NbIrNiAl (F-43m) | DFT-PBEsol | density of states within about 0.2 eV of the Fermi level: 1.107 states/eV per atom | mean Fermi velocity: 2.122 10⁵ m/s
CdAl5 (P-1) | DFT-r2SCAN (remark: doubtful: the cells may differ in a second way, such as a distortion that only some of them made, so their differences needn't come from the stated change) | density of states within about 0.2 eV of the Fermi level: 0.316 states/eV per atom
Hf2ZrCN2 (I4mm) | vdW-DF3-opt1 | density of states within about 0.2 eV of the Fermi level: 0.246 states/eV per atom
orthorhombic NiGe (Pnma), +1.6% biaxial strain in the (010) plane, other dimensions held | vdW-DF2 | density of states within about 0.2 eV of the Fermi level: 0.349 states/eV per atom
W2VSi6 (Fmmm) | DFT-PBEsol | density of states within about 0.2 eV of the Fermi level: 0.314 states/eV per atom | shear modulus (Hill average): 173.6 GPa | Young's modulus (Hill average): 410.8 GPa | Poisson's ratio (Hill average): 0.184 | longitudinal speed of sound in a polycrystal: 7.361 km/s | transverse speed of sound in a polycrystal: 4.583 km/s
Zr3S4Te2 (P3m1), -3% biaxial strain in (0001), no Poisson relaxation | rVV10 | density of states within about 0.2 eV of the Fermi level: 0.306 states/eV per atom | energy relative to the unstrained cell: 18.65 meV/atom | mean in-plane stress, positive in tension: -3.792 GPa
SrAlPt2Sn (I-4m2) | DFT-PBEsol | density of states within about 0.2 eV of the Fermi level: 0.470 states/eV per atom | shear modulus (Hill average): 28.67 GPa | Young's modulus (Hill average): 78.58 GPa | elastic constant C11: 129.5 GPa | elastic constant C12: 74.71 GPa | elastic constant C13: 90.97 GPa
MgCuO2 (Cmme), uniaxial strain ∥ [010]: -1.5% | mBEEF | density of states within about 0.2 eV of the Fermi level: 0.252 states/eV per atom
WRuCoPt (Pmmm) | DFT-r2SCAN | density of states within about 0.2 eV of the Fermi level: 0.497 states/eV per atom | mean Fermi velocity: 4.429 10⁵ m/s | spin polarisation near the Fermi level: 12.57 % | largest spin moment on one atom: 1.428 μB
V2Tl (I4/mmm) | DFT-HSE06 | density of states within about 0.2 eV of the Fermi level: 0.444 states/eV per atom | mean Fermi velocity: 5.577 10⁵ m/s
TiCoGe (P63/mmc), in the MnCoGe lattice | DFT-PBEsol | density of states within about 0.2 eV of the Fermi level: 0.653 states/eV per atom | largest spin moment on one atom: 0.000 μB
Ni2Ge2STe3 (R3m) | DFT-HSE06 | density of states within about 0.2 eV of the Fermi level: 0.295 states/eV per atom
Mg3PtZn2 (P4/mmm), in the Mg3PtAu2 lattice | HISS | density of states within about 0.2 eV of the Fermi level: 0.218 states/eV per atom
Zr3BN (R32) | LAK | density of states within about 0.2 eV of the Fermi level: 0.572 states/eV per atom
Ga3AlN3P (P3m1) | vdW-DF-cx | density of states within about 0.2 eV of the Fermi level: 0.058 states/eV per atom
Zr3C2 (P-3m1) | r²SCAN+SOC | density of states within about 0.2 eV of the Fermi level: 0.515 states/eV per atom
ZrNbWPd (Immm), uniaxial [010] strain of +2%, laterally clamped | r²SCAN+D3(BJ)-ATM | density of states within about 0.2 eV of the Fermi level: 0.804 states/eV per atom | energy relative to the unstrained cell: 5.079 meV/atom | uniaxial stress, positive in tension: 4.589 GPa
WRuCoNi (Pmmm) | WC | density of states within about 0.2 eV of the Fermi level: 0.673 states/eV per atom | mean Fermi velocity: 2.885 10⁵ m/s | spin polarisation near the Fermi level: -29.29 % | largest spin moment on one atom: 0.612 μB
Ca4Pd4ZnAg (C2/m) | MS0 | density of states within about 0.2 eV of the Fermi level: 0.358 states/eV per atom
BaMg (Imma) | SCAN | density of states within about 0.2 eV of the Fermi level: 0.986 states/eV per atom | mean Fermi velocity: 3.921 10⁵ m/s
Nb7Au (P4/mmm), at 8 GPa | r²SCAN+SOC | density of states within about 0.2 eV of the Fermi level: 0.822 states/eV per atom
TiAl3-type TaNi3, -3.6% isotropic strain within the (001) plane | HISS | density of states within about 0.2 eV of the Fermi level: 0.224 states/eV per atom | mean Fermi velocity: 6.971 10⁵ m/s | energy relative to the unstrained cell: 42.70 meV/atom | mean in-plane stress, positive in tension: -17.51 GPa
CuO (P42/mmc), +1.5% isotropic strain within the (100) plane | DFT-HSE06 | density of states within about 0.2 eV of the Fermi level: 0.371 states/eV per atom | mean Fermi velocity: 3.991 10⁵ m/s | energy relative to the unstrained cell: 3.823 meV/atom | mean in-plane stress, positive in tension: 3.712 GPa
SrPd2Al3 (P6/mmm) | DFT-PBEsol | density of states within about 0.2 eV of the Fermi level: 0.605 states/eV per atom